First-principles data

[DFT-r2SCAN] Ca1 Pt1 Ru1 Si2 in I-4m2, No. 119: a-axis lattice constant = 4.100 Å, unit cell dimension c = 10.05 Å, volumetric mass density = 7.718 g/cm³, mean nearest-neighbour (NN) spacing = 2.555 Å
[DFT-PBEsol] ScNi3Ga2 in P63/mmc, -1% uniaxial strain along [0001]: cell volume per atom = 13.1 Å3/atom
[DFT-PBEsol] Cu1 Mg1 O4 Zn2 in I-42m, No. 121: magnetization M = 0.12 μB per atom
[B3LYP] Al3 As7 Ga4 in R3, No. 146, at 6 gigapascals (remark: doubtful: the result may owe much to the strain of another method's geometry): calculated band gap E_g = 2.61 eV